Crystal  Symmetry  Functional  Result
Co2NiGe  P4/mmm, no. 123  DFT-r2SCAN  ε″ (interband, 0.5 eV) 38; ε″ (interband, 0.75 eV) 45; ε″ (interband, 1 eV) 41; ε″ (interband, 1.25 eV) 46; ε″ (interband, 1.5 eV) 35; ε″ (interband, 2 eV) 35
Ag3GaAl  Cmcm  DFT-r2SCAN  ε″ (interband, 3 eV) 9.4; ε″ (interband, 5 eV) 3.2
Rb2Na(CO3)2  R-3m  DFT-r2SCAN  ε″ (interband, 3 eV) 0.00; ε″ (interband, 5 eV) 0.00
TiMoGa  I4/mmm, no. 139  DFT-r2SCAN  ε″ (interband, 3 eV) 17; ε″ (interband, 5 eV) 9.7
Ca3Ni4B4N3  I4/mmm, no. 139  DFT-r2SCAN  ε″ (interband, 0.5 eV) 10; ε″ (interband, 0.75 eV) 25; ε″ (interband, 1 eV) 11; ε″ (interband, 1.25 eV) 12; ε″ (interband, 1.5 eV) 13; ε″ (interband, 2 eV) 12
Nb2MnRh3  Cmmm  DFT-r2SCAN  ε″ (interband, 3 eV) 26; ε″ (interband, 5 eV) 11
Ag2AuF  R3m, no. 160  DFT-r2SCAN  ε″ (interband, 0.5 eV) 0.00; ε″ (interband, 0.75 eV) 0.00; ε″ (interband, 1 eV) 0.00; ε″ (interband, 1.25 eV) 0.00; ε″ (interband, 1.5 eV) 0.00; ε″ (interband, 2 eV) 4.1
Sc2IrPt3Si4  P-4m2, no. 115  DFT-r2SCAN  ε″ (interband, 3 eV) 15; ε″ (interband, 5 eV) 8.4
Sc2ZrAu6  C2/m  DFT-r2SCAN  ε″ (interband, 3 eV) 12; ε″ (interband, 5 eV) 13
Ba3PtAu  C2/m  DFT-r2SCAN  ε″ (interband, 0.5 eV) 38; ε″ (interband, 0.75 eV) 41; ε″ (interband, 1 eV) 26; ε″ (interband, 1.25 eV) 17; ε″ (interband, 1.5 eV) 11; ε″ (interband, 2 eV) 6.5
LaY2Pd  P4/mmm  DFT-r2SCAN  ε″ (interband, 0.5 eV) 64; ε″ (interband, 0.75 eV) 50; ε″ (interband, 1 eV) 34; ε″ (interband, 1.25 eV) 33; ε″ (interband, 1.5 eV) 26; ε″ (interband, 2 eV) 17
KAu4Sn6  Fddd, no. 70  DFT-r2SCAN  ε″ (interband, 0.5 eV) 92; ε″ (interband, 0.75 eV) 59; ε″ (interband, 1 eV) 39; ε″ (interband, 1.25 eV) 33; ε″ (interband, 1.5 eV) 31; ε″ (interband, 2 eV) 23
AuAs4  P21/c, no. 14  DFT-r2SCAN  ε″ (interband, 0.5 eV) 18; ε″ (interband, 0.75 eV) 17; ε″ (interband, 1 eV) 15; ε″ (interband, 1.25 eV) 14; ε″ (interband, 1.5 eV) 15; ε″ (interband, 2 eV) 16
Mg3Au2Sn  P4/mmm, no. 123  DFT-r2SCAN  ε″ (interband, 3 eV) 5.1; ε″ (interband, 5 eV) 2.2
TaIr  P21/m, no. 11  DFT-r2SCAN  ε″ (interband, 0.5 eV) 27; ε″ (interband, 0.75 eV) 26; ε″ (interband, 1 eV) 23; ε″ (interband, 1.25 eV) 22; ε″ (interband, 1.5 eV) 24; ε″ (interband, 2 eV) 22
Nb5Zn  P4/mmm, no. 123  DFT-r2SCAN  ε″ (interband, 0.5 eV) 94; ε″ (interband, 0.75 eV) 69; ε″ (interband, 1 eV) 51; ε″ (interband, 1.25 eV) 43; ε″ (interband, 1.5 eV) 38; ε″ (interband, 2 eV) 25